Computed values

Zn on Si's site next to Zn on Si's site in diamond cubic Si in Fd-3m (charge 0, spin 1, about D3d symmetry, nucleus: Si with 4 Si at 2.36 Å, 2.36 Å from the atom with the most spin, mean of 6 alike) was studied in HSE06 (remark: the ground state is unsure; probably depends on the cell's size; the isotropic part lacks core polarization), where its ²⁹Si a_iso equals 0.86 MHz and its anisotropic ²⁹Si hyperfine constant b (A∥ = a + 2b) equals -0.63 MHz.